Calculations on the point defect F_P in zinc-blende boron phosphide (charge state +1, 1 unpaired electron, off-center F, free-carrier scattering neglected, defect concentration 1×10²⁰ cm⁻³) with HSE06 (partly with r2SCAN force constants) + T-matrix and Boltzmann transport (remark: the same calculation in r2SCAN missed its lab check on dopants that give free carriers; leaves out scattering by the defect's spin or reorientation; from a small supercell, whose images affect the defect strongly) yield a κL (300 K, defect mass perturbation only) of 454 W m-1 K-1 and a phonon thermal conductivity at 300 K with defect-induced force-constant changes but no mass difference of 131 W m-1 K-1.
With HSE06 (partly with r2SCAN force constants) + T-matrix and Boltzmann transport, we obtain for the point defect As_Si in 4H-silicon carbide (space group P63mc) (4H polytype, quasicubic silicon site, +1 charge state, defect density 1 × 10²⁰ cm⁻³, without phonon-electron scattering, orientational average) (remark: the same calculation in r2SCAN missed its lab check on dopants that give free carriers; the defect's scattering is probably a little low) a 300 K lattice thermal conductivity with phonon MFPs boundary-limited to 20 nm of 27.1 W m-1 K-1, a 300 K lattice thermal conductivity with phonon MFPs boundary-limited to 100 nm of 61.0 W m-1 K-1 and a 300 K lattice thermal conductivity with phonon MFPs boundary-limited to 1000 nm of 118 W m-1 K-1.
With HSE06 (partly with r2SCAN force constants) + T-matrix and Boltzmann transport, we obtain for Sb on B's site in BN (space group F-43m) (charge +2, no free-carrier scattering, 1e20 defects/cm³) (remark: the same calculation in r2SCAN missed its lab check on dopants that give free carriers; the defect's scattering is probably a little low; from a small supercell, whose images affect the defect strongly) a phonon thermal conductivity at 300 K with defect-induced force-constant changes but no mass difference of 489 W m-1 K-1.
Calculations on the point defect Li_i in monoclinic gallium oxide (direction-averaged, q = +1, n_def = 1e20 cm⁻³, carrier-phonon scattering not included) with PBEsol (partly with r2SCAN force constants) + T-matrix and Boltzmann transport (remark: the same calculation in r2SCAN missed its lab check on dopants that give free carriers; the defect's scattering is probably a little low) yield a κL (300 K, massless defect, IFC perturbation only) of 14.9 W m-1 K-1.